wurtzite GaN, F–O defect pair (F_N–O_N), energetically preferred configuration in each charge state / DD-r2SCAN (remark: the pair may not be bound; not checked against measurements) / algebraically smallest eigenvalue of Pij, the elastic dipole tensor, in the +3 charge state with EF at the valence-band edge (positive if the crystal expands): 4.1 eV / second-largest principal value of the elastic dipole tensor Pij at q = +3 with the Fermi level at the valence band edge (positive sign for expansion): 13.8 eV / maximum principal elastic dipole, charge +3, EF − E_VBM = 0 (positive for expansion): 14.4 eV
hydrogen-terminated silicon (110) surface with one H atom on each topmost Si, PCl3 adsorbed, slab cell with a surface area of 1.25 nm² / r2SCAN+rVV10 / dipole moment change per cell upon adsorption (positive end outward = positive): -0.11 e Å / shift in the adsorption energy due to zero-point vibrations: 0.01 eV / adsorption entropy ΔS_ads at 250 °C and 1 bar, harmonic approximation: -148 J/(mol K)
reaction RuOCl3(g) + e⁻ → RuOCl2⁺(g) + Cl⁻(g) + e⁻ / ωB97M-V//ωB97X-D3(BJ) (remark: not checked against measurements) / thermochemical threshold at 0 K: 8.56 eV
the gas-phase dissociative ionization e⁻ + AsF2Cl → AsF2 + Cl⁺ + 2 e⁻ / B2GP-PLYP-D3(BJ)//ωB97X-D3(BJ) (remark: not checked against measurements) / thermochemical threshold at 0 K: 16.29 eV
reaction SiH3* → SiH2* + H* on Si-terminated ZrSi2(021) (axes c < a < b) / harmonic transition-state theory on rev-vdW-DF2 (remark: this method missed its lab check on barriers) / 200 °C forward rate constant, log10(k/s⁻¹): 8.3 / 300 °C forward rate constant, log10(k/s⁻¹): 9.1 / 400 °C forward rate constant, log10(k/s⁻¹): 9.6 / log10 of the reverse rate constant in s⁻¹ at 300 °C, per site at unit coverages: 6.8
polar Pca2₁ ZrO2 with cation-site fractions of 3.12% Y and 3.12% Nb, cell relaxed to zero stress, single Zr30YNbO64 SQS, all units switched together via the tetragonal structure / PBEsol (remark: not checked against measurements) / switching barrier Eb: 37.1 meV per formula unit / energy of the switched state relative to the initial state, with the dopant sites unchanged: -1.7 meV per formula unit / half of the polarisation reversal 2P_s along the c-axis: 54.1 μC cm⁻²
elementary step NH2NH* + * → NH2N* + H* on Ir(111) / harmonic transition-state theory on rev-vdW-DF2 (remark: this method missed its lab check on barriers) / 200 °C forward rate constant, log10(k/s⁻¹): 1.7 / 300 °C forward rate constant, log10(k/s⁻¹): 3.8 / 400 °C forward rate constant, log10(k/s⁻¹): 5.3 / log10 of the reverse rate constant in s⁻¹ at 300 °C, per site at unit coverages: 3.0
reaction MoI* + H* → Mo* + HI* on Si-terminated Mo3Si(110) / rev-vdW-DF2 (remark: this method missed its lab check; probably too high; no saddle, and the path may rise further) / energy barrier of the proposed pathway from the isolated adsorbed reactants: 1.89 eV
fcc Rh(111)/hcp Ru(0001)/fcc Rh(111) junction with 2 atomic layers of Ru, bottom layer first, strain ≤ 0.4%, close-packed directions parallel, both leads aligned / r2SCAN + Landauer transport (remark: this method missed its lab check on sharp joins of pure metals; an idealized interface; it has moments that may be an artifact) / RA product: 0.335 fΩ m² / mean electron reflectivity: 42.6 % / G/A (Landauer): 1.269 ×10¹⁵ S/m²
gas-phase reaction BF3 → BF2 + F / r2SCAN+rVV10//PBE0-D3(BJ) (remark: not checked against measurements) / ΔHr(T = 298 K): 695.8 kJ mol⁻¹
transfer of CO from adsorbed Co(CO) to the Co(0001) surface, leaving a Co adatom / r2SCAN+rVV10//rev-vdW-DF2 (remark: the same calculation in rev-vdW-DF2 missed its lab check) / barrier height from the adsorbed reactant to the transition state: 0.04 eV
amorphous HfO2 surface with OH at an areal density of 6.7 nm⁻², N atom (bonded to 2 C and Zr; accepting an H bond from O) of intact adsorbed Zr(NMe2)4, areal coverage of 0.84 per square nanometer / HSE06 ΔSCF on r2SCAN+rVV10 geometries (remark: not checked against measurements; one small patch, and a learned potential made the glass; at best metastable, as a reacted form is lower; a bond of the surface opens) / N 1s core-level shift relative to N bonded to 2 C and Zr in gas-phase Zr(NMe2)4: -0.19 eV